We ran PBEsol+D3 on Sr2AuBi (Fm-3m) and found that its formation energy from the elements is -0.9 eV/atom.

We ran rVV10 on orthorhombic CsKAgF5 (Pmmm, no. 47) (remark: doubtful: it includes the strain energy of another functional's geometry) and found that its formation energy from the elements is -2.1 eV/atom.

We ran SCAN on orthorhombic MgZn2SSe2 (Cmc21, no. 36) (remark: doubtful: it includes the strain energy of another functional's geometry) and found that its formation energy from the elements is -1.1 eV/atom.

When hexagonal Ru2N (P63/mmc, no. 194) is calculated with DFT (LDA), the formation energy from the elements is 0.2 eV/atom.

When AgAlS2 (P3m1) is calculated with DFT-PBEsol, the formation energy from the elements is -0.7 eV/atom.

When orthorhombic Ta2Nb3W (Cmmm, no. 65) is calculated with PET-OMAD-S (machine-learned potential), the formation energy from the elements is 0.0 eV/atom.

When trigonal Li3LuSc2Te6 (P-31m, no. 162) is calculated with DFT (LDA), the formation energy from the elements is -1.2 eV/atom.

When tetragonal Na2Ca2SbBi (P4mm, no. 99) is calculated with DFT-HSE06, the formation energy from the elements is -0.7 eV/atom.

When orthorhombic NbAu (Cmme, no. 67) is calculated with vdW-DF3-opt1, the formation energy from the elements is -0.1 eV/atom.

We ran r2SCAN+rVV10 on Cd4Zn3S5Te2 (R3m) and found that its formation energy from the elements is -0.7 eV/atom.

When cubic CrCo2Zn (Fm-3m, no. 225) is calculated with DFT-r2SCAN, the formation energy from the elements is 0.2 eV/atom.

When TiVGe (I4/mmm) is calculated with DFT-r2SCAN, the formation energy from the elements is -0.6 eV/atom.

We ran r2SCAN+rVV10 on orthorhombic ordered YZn2Al1.5Ga0.5 (C222, no. 21) and found that its formation energy from the elements is -0.5 eV/atom.

We ran BLYP on orthorhombic Ta2PtPd (Cmmm, no. 65) and found that its formation energy from the elements is -0.4 eV/atom.

We ran DFT-PBEsol on Pb5SeTe4 (R3m) and found that its formation energy from the elements is -0.2 eV/atom.

When Al6AsP2Sb3 (C2/m) is calculated with BEEF-vdW, the formation energy from the elements is -0.1 eV/atom.